Crystal; Symmetry; System; Theory; Atomic volume [A^3/atom]
MgZn2Be2Te5; Pna21, No. 33; -; r2SCAN+rVV10; 26.6
FeSnAs; P4/nmm, No. 129; -; r2SCAN+rVV10; 19.5
CeBi3Ir4O14; R-3m, No. 166; -; r²SCAN; 12.5
Ag2MnCl5; P1; -; HSE; 28.7
Cu3SiO5; Cmmm, No. 65; -; r²SCAN; 11.9
LiSbS2; P-3m1, No. 164; -; r2SCAN+rVV10; 20.4
Mn2Pd4As; P-4m2, No. 115; -; r²SCAN; 15.9
Ga3CrTe6; P21/m, No. 11; -; r2SCAN+rVV10; 30.3
Mn3Co4Pt; P-6m2, No. 187; spin-unpolarized; r²SCAN; 10.8
Zr2CrAg; P4/nmm, No. 129; spin-unpolarized; r²SCAN; 18.2
ordered In0.5Ga1.5O3; P21/c, No. 14; -; r²SCAN; 11.4
boron selenide; Cmc21, No. 36; spin-unpolarized; r2SCAN+rVV10; 17.1
KTa50Te10; I4/m, No. 87; -; r²SCAN; 21.5
TiW2Ni; P4/nmm, No. 129; spin-unpolarized; r²SCAN; 14.6
Ca2SnI3; P-3m1, No. 164; -; r2SCAN+rVV10; 37.9
LaZr3N5; P-6m2, No. 187; -; r²SCAN; 15.7
AlSiO2N; Cc, No. 9; -; r²SCAN; 8.5
Ti2AuZnSb3; P21/m, No. 11; -; r2SCAN+rVV10; 20.1
GaCrGeS5; P1; -; r2SCAN+rVV10; 20.7
SrNbWO6; P21/c, No. 14; -; r²SCAN; 13.0
IrV2O7; P21/m; -; r2SCAN+rVV10; 11.2
CaCdVO3Te; P1, No. 1; -; r²SCAN; 18.3
ordered Cs1.5Na0.5RuO4; P-3m1, No. 164; -; r²SCAN; 20.1
Sc3MgSi; Cmcm, No. 63; -; r²SCAN; 22.0
ScTiSbO6; P321; -; r2SCAN+rVV10; 10.9
magnesium selenite; P21/m, No. 11; -; r2SCAN+rVV10; 11.5
Mo5B3; I4/mcm, No. 140; -; r²SCAN; 11.7
Pb2Ta2O7; Ima2; -; r²SCAN; 14.2
Th4NiC2N2; I4/mmm, No. 139; -; r²SCAN; 17.4
ZnSc2GeO6; P21/c; -; r2SCAN+U; 11.0
ZrV2O5; Cmcm, No. 63; -; r2SCAN+U; 12.4
Y2FeS5; P21/c, No. 14; -; HSE06+D3; 19.5